Compound	Symmetry	experimental value	Method	Result
Zr4Ru	I4/m	-	r2SCAN	ρ 7.47 g/cc; ΔE vs. competing phases 22 meV/atom; cohesive energy 6.08 eV atom⁻¹; total density of states (TDOS) at EF 1.11 per eV per atom
Ag7Cd	Fm-3m	-	r2SCAN	ρ 10.23 g/cc; ΔE vs. competing phases 3 meV/atom; cohesive energy 2.67 eV atom⁻¹; total density of states (TDOS) at EF 0.31 per eV per atom
CuRhSnS4	No. 74	-	r2SCAN	ρ 5.25 g/cc; ΔE vs. competing phases -62 meV/atom; cohesive energy 4.08 eV atom⁻¹
Fe10Al6B	No. 162	-	r2SCAN	ρ 5.85 g/cc; ΔE vs. competing phases 120 meV/atom; cohesive energy 4.50 eV atom⁻¹; total density of states (TDOS) at EF 0.54 per eV per atom
CaMg8Al4	No. 139	-	r2SCAN	ρ 2.03 g/cc; ΔE vs. competing phases 22 meV/atom; cohesive energy 2.39 eV atom⁻¹; total density of states (TDOS) at EF 0.40 per eV per atom
Sc2SeS2	Immm	-	r2SCAN+rVV10	ρ 3.44 g/cc; ΔE vs. competing phases 16 meV/atom; cohesive energy 5.58 eV atom⁻¹
Hf2CoCuGe2	P21/m	-	r2SCAN	ρ 11.23 g/cc; ΔE vs. competing phases 2 meV/atom; cohesive energy 5.44 eV atom⁻¹; total density of states (TDOS) at EF 0.33 per eV per atom
C3A (Ca3Al2O6)	No. 167	Ca3Al2O6 (cubic, Pa-3): density 3.038 g/cm³ (298 K)	r2SCAN	ρ 2.98 g/cc; ΔE vs. competing phases 47 meV/atom; cohesive energy 6.02 eV atom⁻¹
Sc4MgIn3	No. 139	-	r2SCAN	ρ 5.09 g/cc; ΔE vs. competing phases 16 meV/atom; cohesive energy 3.58 eV atom⁻¹; total density of states (TDOS) at EF 0.54 per eV per atom
TaRu5	No. 189	-	r2SCAN	ρ 13.38 g/cc; ΔE vs. competing phases 75 meV/atom; cohesive energy 6.68 eV atom⁻¹; total density of states (TDOS) at EF 1.07 per eV per atom
CsLi3Te2	No. 12	-	r2SCAN	ρ 3.70 g/cc; ΔE vs. competing phases 17 meV/atom; cohesive energy 2.87 eV atom⁻¹
Pd5Au2	C2/m	-	r2SCAN	ρ 14.01 g/cc; ΔE vs. competing phases 4 meV/atom; cohesive energy 3.95 eV atom⁻¹; total density of states (TDOS) at EF 1.06 per eV per atom
Dy2Ni12As7	P-6	-	r2SCAN	ρ 9.09 g/cc; ΔE vs. competing phases -7 meV/atom; total density of states (TDOS) at EF 0.51 per eV per atom
Ba4InSbO8	No. 65	-	r2SCAN	ρ 6.54 g/cc; ΔE vs. competing phases -55 meV/atom; cohesive energy 5.12 eV atom⁻¹
LaCu3Cr4O12	No. 204	-	r2SCAN	ρ 6.23 g/cc; ΔE vs. competing phases -5 meV/atom; cohesive energy 5.21 eV atom⁻¹
Li2Si	No. 166	Li2Si (C2/m): density 1.364 g/cm³	r2SCAN	ρ 1.38 g/cc; ΔE vs. competing phases 37 meV/atom; cohesive energy 2.84 eV atom⁻¹; total density of states (TDOS) at EF 0.17 per eV per atom